Simulation summary

compound & space group & case & functional & result \\
\hline
sodium metathioborate & R-3c & Pb_Na, 16.7% Pb substitution & mBJ & net magnetic moment of the simulation cell (spin only) 1 μ_B; largest on-site spin moment 0.178 μ_B \\
Ca2CuAu & Cmmm & - & DFT-HSE06 & volume 24 Å3/atom \\